Simulation summary

1. amorphous InGaZnO4 network, reaction In-O + HF → In-F + H-O of one molecule with one In-O bond, typical site, 2.15 Å In–O bond between the attacked In (bonded to 5 O) and the leaving O (bonded to 1 Ga, 1 Zn and 2 In, at 105°, 106° and 120° to the bond): PBE0-D3(BJ) on r2SCAN+rVV10 geometries (remark: the same calculation in r2SCAN+rVV10 missed its lab check on reaction energies; a learned potential made the glass; other bonds change too; the search is unsure in glasses with a metal; the molecule falls apart with no barrier; the attacked bond doesn't fully break) reaction energy (from the free gas and the empty glass, negative if favourable) 0.51 eV